Calculated properties

Q: What does r²SCAN+rVV10 give for HfBa<sub>2</sub>Se<sub>4</sub> in I4/mmm?
A: The distance to the next valence band is 0.03 eV.

Task: estimate the DFT-r2SCAN result for GaRu<sub>2</sub>CaP in I4mm.
Answer: nearest neighbours (Ru–P) 2.30 Å, nearest neighbours (Ru–Ga) 2.47 Å and nearest neighbours (Ca–Ru) 3.17 Å

Task: estimate the r²SCAN + SOC result for KAuI<sub>4</sub>O<sub>12</sub> in C2.
Answer: valence spin splitting 28 meV, conduction spin splitting 12 meV and conduction spin splitting coefficient α 0.10 eV Å

Task: estimate the DFT-r2SCAN result for TiSrLi<sub>2</sub>S<sub>4</sub> in I-42m.
Answer: distance to the next valence band 0.38 eV

Task: estimate the DFT-r2SCAN result for Sr2Ti2SbAsOF2 in I4mm.
Answer: sizes of spin moments (with spin-orbit coupling, Ti) 0.47 μB

Q: What does DFT-r2SCAN give for Ru<sub>2</sub>La in P6<sub>3</sub>/mmc?
A: The absorption of a small sphere in water (400 to 700 nm) is 10 μm²/μm³ and the absorption of a small sphere in water (700 to 1350 nm) is 3.1 μm²/μm³.

Q: What does r²SCAN+rVV10 give for TlLaZnSe3 in Cmcm?
A: The distance to the next valence band is 0.34 eV.

Q: What does DFT-r2SCAN give for AgCuPd<sub>2</sub> in P4/mmm?
A: The calculated band gap is 0.00 eV.

Task: estimate the DFT-r2SCAN result for Ho<sub>3</sub>PmLi<sub>4</sub>Se<sub>8</sub> in R-3m.
Answer: nearest neighbours (Li–Se) 2.80 Å, nearest neighbours (Ho–Se) 2.85 Å and nearest neighbours (Pm–Se) 2.91 Å

Q: What does DFT-r2SCAN give for Cu<sub>3</sub>RuLa<sub>2</sub>Ge<sub>4</sub> in P-4m2?
A: The mean Bader basin volume (La) is 21.3 Å³, the mean Bader basin volume (Ru) is 19.8 Å³, the mean Bader basin volume (Cu) is 14.7 Å³ and the mean Bader basin volume (Ge) is 18.9 Å³.

Q: What does DFT-r2SCAN give for UNiBaS<sub>3</sub> in Cmcm?
A: The net magnetic moment is 0.33 μB/atom.

Task: estimate the r²SCAN+U result for PuS<sub>2</sub>O<sub>8</sub> in R3.
Answer: mean Bader basin volume (Pu) 16.7 Å³, mean Bader basin volume (S) 3.6 Å³ and mean Bader basin volume (O) 16.9 Å³

Q: What does r²SCAN shifted to the HSE06 gap give for Rb<sub>2</sub>GaB<sub>5</sub>O<sub>10</sub>·4H<sub>2</sub>O in C222<sub>1</sub>?
A: The refractive index at long wavelengths is 1.49, the electronic permittivity is 2.23, the refractive index at 589 nm is 1.50, the birefringence at long wavelengths is 0.026, the birefringence at 589 nm is 0.027 and the Abbe number is 78.

Q: What does DFT-HSE06 give for Hf<sub>2</sub>P<sub>2</sub>O<sub>12</sub>Se in Cc?
A: The calculated band gap is 5.56 eV.

Q: What does r²SCAN shifted to the HSE06 gap give for NaLi<sub>3</sub>N<sub>4</sub>H<sub>8</sub> in I-4?
A: The refractive index at long wavelengths is 1.56, the electronic permittivity is 2.42, the refractive index at 589 nm is 1.58, the birefringence at long wavelengths is 0.012, the birefringence at 589 nm is 0.015 and the Abbe number is 35.

Q: What does DFT-r2SCAN give for Hf5Ru4Cu in P4/mmm?
A: The interband ε2 (3 eV) is 14 and the interband ε2 (5 eV) is 14.

Task: estimate the DFT-HSE06 result for C<sub>6</sub>H<sub>14</sub>Cl<sub>2</sub>N<sub>2</sub>O<sub>2</sub>Zn in P-1.
Answer: calculated band gap 5.85 eV

Task: estimate the DFT-r2SCAN result for In<sub>4</sub>Pd<sub>3</sub>Ru in P4/mmm.
Answer: field gradient Vzz (Ru) 2.08 ×10²¹ V/m², field gradient's asymmetry (Ru) 0.00, quadrupole coupling size (Ru) 23.2 MHz and highest NQR line (Ru) 6.95 MHz

Task: estimate the DFT-r2SCAN result for PdSn3 in Cmce.
Answer: states at Fermi level with spin-orbit coupling 0.38 per eV per atom

Task: estimate the DFT-r2SCAN result for Co<sub>2</sub>LaSbN in Cmcm.
Answer: electrons per atom (filled shells, Sb 5s) 1.5, band centre from the Fermi level (filled shells, Sb 5s) -10.46 eV, electrons per atom (filled shells, Sb 5p) 3.6, band centre from the Fermi level (filled shells, Sb 5p) -3.95 eV, electrons per atom (filled shells, N 2p) 4.1 and band centre from the Fermi level (filled shells, N 2p) -4.23 eV

Task: estimate the DFT-r2SCAN result for La3Zn2Ga in Cmmm.
Answer: unscreened plasma energy of free electrons 3.59 eV, least unscreened plasma energy over polarisations 3.16 eV, lowest plasmon 12.05 eV, plasmonic quality −ε1/ε2 at 633 nm 0.22, sunlight absorbed by an opaque piece 38 % and daylight through a 10 nm film 21 %

Task: estimate the DFT-r2SCAN result for Ga<sub>4</sub>CuMn<sub>2</sub> in I4/mmm.
Answer: electrons per atom (filled shells, Mn 3d) 5.8, band centre from the Fermi level (filled shells, Mn 3d) -2.70 eV, electrons per atom (filled shells, Cu 3d) 9.7, band centre from the Fermi level (filled shells, Cu 3d) -3.72 eV, electrons per atom (filled shells, Ga 4s) 1.2 and band centre from the Fermi level (filled shells, Ga 4s) -7.03 eV

Q: What does DFT-r2SCAN give for AgPtLa in Cmcm?
A: The absorption of a small sphere in water (400 to 700 nm) is 17 μm²/μm³ and the absorption of a small sphere in water (700 to 1350 nm) is 7.3 μm²/μm³.

Task: estimate the r²SCAN+rVV10 result for Pb6Bi2Se2S7 in R-3m.
Answer: formation energy -0.60 eV/atom

Q: What does r²SCAN+U give for NpCaCsCl<sub>6</sub> in P-31c?
A: The calculated least direct gap is 2.92 eV and the calculated band gap with spin-orbit coupling is 2.75 eV.

Task: estimate the DFT-r2SCAN result for W<sub>2</sub>Nb<sub>5</sub> in I4/mmm.
Answer: mean Bader basin volume (Nb) 16.9 Å³ and mean Bader basin volume (W) 18.2 Å³

Q: What does r²SCAN shifted to the HSE06 gap give for TaSr<sub>2</sub>CsO<sub>5</sub> in Immm?
A: The refractive index at long wavelengths is 1.92, the electronic permittivity is 3.71, the refractive index at 589 nm is 1.96, the birefringence at long wavelengths is 0.068, the birefringence at 589 nm is 0.073 and the Abbe number is 35.

Task: estimate the DFT-r2SCAN result for SnScCuS<sub>3</sub> in P2<sub>1</sub>/m.
Answer: electrons per atom (filled shells, S 3p) 4.8 and band centre from the valence band top (filled shells, S 3p) -3.42 eV

Q: What does DFT-r2SCAN give for AlAgCu<sub>2</sub> in Pmmn?
A: The resistivity times mean free path along worst axis is 9.40 ×10⁻¹⁶ Ω m².

Task: estimate the r²SCAN+rVV10 result for C<sub>7</sub>H<sub>11</sub>NOS in P-1.
Answer: formation energy -0.23 eV/atom

Task: estimate the DFT-r2SCAN result for WCsF<sub>7</sub> in Pa-3.
Answer: calculated least direct gap with spin-orbit coupling 4.90 eV

Q: What does DFT-r2SCAN give for PbOHI in Pnma?
A: The elastic constant (C11) is 35.3 GPa, the elastic constant (C12) is 16.9 GPa, the elastic constant (C13) is 16.6 GPa, the elastic constant (C22) is 52.9 GPa, the elastic constant (C23) is 15.8 GPa and the elastic constant (C33) is 39.4 GPa.